Computed values

BaBr6CaSr (P-31c) by r2SCAN+rVV10 -> ab-plane hole mass 10 mₑ, m_h* along c 1.1 mₑ
Br4Cl2K2Tc (C2/m) by r2SCAN+rVV10 shifted to the HSE06 gap -> photon energy hν at the 1 per micron onset of direct absorption 2.98 eV, calculated energy difference ΔE (absorption onset minus band gap) 0.21 eV, photon energy hν at the 10 per micron onset of direct absorption 3.04 eV, 589 nm absorption coefficient due to k-conserving transitions 0.00 per μm, maximum theoretical PV efficiency for a 0.5-micrometer-thick absorber (direct absorption only) 4.9 %
MgPt5Te (P4/mmm) by DFT (r2SCAN) -> bulk resistivity times mean free path along the axis where the product is largest 58.9 ×10⁻¹⁶ Ω m²
Cu2F4Tl (C2/c) by DFT (r2SCAN) -> magnetization 0.11 T, P(E_F) -100 %
AlAsO6Zn2 (C2/c) by DFT (r2SCAN) -> shear elastic modulus 69.4 GPa, Young's modulus of elasticity 185 GPa, negative ratio of transverse to axial strain 0.33, crystallographic density D_x 5.39 g/cm^3, bulk modulus −V(∂P/∂V) 179 GPa, universal anisotropy index (5G_V/G_R + K_V/K_R − 6) 1.5
CoNi5V2 (Pbam) by DFT (r2SCAN) -> volume 10.9 A^3/atom
Li3CuV4O12 (C2) by r2SCAN shifted to the HSE06 gap -> calculated energy difference ΔE (absorption onset minus band gap) 0.03 eV, photon energy hν at the 10 per micron onset of direct absorption 2.08 eV, 589 nm absorption coefficient due to k-conserving transitions 15 per μm, maximum theoretical PV efficiency for a 0.5-micrometer-thick absorber (direct absorption only) 22.9 %
K2O7Se2 (C2/c) by DFT (r2SCAN) -> Pugh's ductility index (B/G) 1.99, speed of longitudinal sound waves 3.72 km s⁻¹, transverse wave speed c_T 2.04 km s⁻¹, Debye-averaged speed of sound 2.27 km s⁻¹, θ_D 266 K, κ_min 0.67 W m⁻¹ K⁻¹
ordered Hf0.5Zr0.5Si (P2_1/m) by DFT (r2SCAN) -> absorptive part of the interband relative permittivity at 0.5 eV 61, absorptive part of the interband relative permittivity at 0.75 eV 48, absorptive part of the interband relative permittivity at 1 eV 39, absorptive part of the interband relative permittivity at 1.25 eV 31, absorptive part of the interband relative permittivity at 1.5 eV 26, absorptive part of the interband relative permittivity at 2 eV 19
Au4Ba3Ge4 (Immm) by DFT (r2SCAN) -> average Bader volume of Ba 26.6 Å³, average Bader volume of Au 27.5 Å³, average Bader volume of Ge 23.1 Å³
SiC (P42/mnm) by r2SCAN shifted to the HSE06 gap -> photon energy hν at the 1 per micron onset of direct absorption 4.79 eV, calculated energy difference ΔE (absorption onset minus band gap) 1.83 eV, photon energy hν at the 10 per micron onset of direct absorption 5.76 eV, 589 nm absorption coefficient due to k-conserving transitions 0.00 per μm, maximum theoretical PV efficiency for a 0.5-micrometer-thick absorber (direct absorption only) 0.0 %
F6GeRh (P-1) by DFT (r2SCAN) -> volume 12.3 A^3/atom
CuPd4Si3Sr2 (P-4m2) by DFT (r2SCAN) -> shear elastic modulus 31.1 GPa, Young's modulus of elasticity 84.8 GPa, negative ratio of transverse to axial strain 0.37, crystallographic density D_x 6.72 g/cm^3, bulk modulus −V(∂P/∂V) 105 GPa, universal anisotropy index (5G_V/G_R + K_V/K_R − 6) 0.58
N6V2Y3 (I4/mmm) by DFT (r2SCAN) -> volume 12.2 A^3/atom
Sr10(PO4)6S (P-3) by hybrid DFT (HSE06) -> calculated smallest direct gap 4.71 eV, calculated E_g^SOC 4.70 eV
Ba3Ce2(CO3)5F2 (C2/m) by r2SCAN+U shifted to the HSE06 gap -> long-wavelength index of refraction 1.66, electronic part of the relative permittivity (ε_el) 2.75, 589 nm refractive index 1.67, long-wavelength birefringence 0.126, refractive-index anisotropy at 589 nm 0.131, V-number 80 [experimental value: refractive index 1.735 (cebaite-(Ce), monoclinic, at 589 nm, middle principal value)]